First-principles data

| Compound | Space group | Theory | Remark | Alloy formation enthalpy from the Fmmm parent compounds Cr$_{4}$Ni and Cr$_{4}$Pd [meV per atom] |
|---|---|---|---|---|
| orthorhombic Cr$_{8}$NiPd | Cmmm, #65 | MACE-MPA-0 (machine-learned potential) | doubtful: the cell and its end members may not have kept one structure | -8.933 |